First-principles data

| compound | symmetry | method | remark | magnetic moment [μB/atom] |
|---|---|---|---|---|
| TlSn2Br5 | I4/mcm | HSE06+D3 | - | 0.00 |
| LiZnF3 | Cm | DFT-PBEsol | - | 0.00 |
| NaPr2OsO6 | P21/c | DFT (r2SCAN) | 4f moments left out | 0.00 |
| RuOCl2 | Immm | DFT-PBE | - | 0.00 |
| CsRbF2 | P4/mmm | r²SCAN+rVV10 | - | 0.00 |
| K3Cu3As2 | R-3m | DFT (r2SCAN) | - | 0.00 |
| NaGe2N3 | Cmc2_1 | DFT (r2SCAN) | - | 0.00 |
| Ba6Sr4O | P-4 | DFT (r2SCAN) | - | 0.00 |
| Ni6Fe2O9 | P-31m | r²SCAN+U | - | 0.00 |
| Ca2SnBr6 | P-3m1 | r²SCAN+rVV10 | - | 0.00 |
| Li2B11C3 | Pm | DFT (r2SCAN) | - | 0.00 |
| antiperovskite Sm3SnC | - | DFT (r2SCAN) | 4f moments left out | 0.00 |